Calculated properties

wurtzite-structure AlN with 16.7% of its cation sites occupied by Ga, stress-free, Al40Ga8N48 SQS supercell, one configuration by r²SCAN+rVV10 (remark: this method missed its lab check) => electronic dielectric constant in the basal plane 4.37, ε_zz^∞ (z ∥ c) 4.55
cation-deficient wurtzite Al0.67Sc0.33N with 6.25% of cation sites vacant to compensate Ti on 18.8% of cation sites, stress-free, Al20Sc16Ti9N48 SQS supercell, one configuration by r²SCAN (remark: the same calculation in r2SCAN+rVV10 missed its lab check) => electronic dielectric constant in the basal plane 6.00, ε_zz^∞ (z ∥ c) 6.62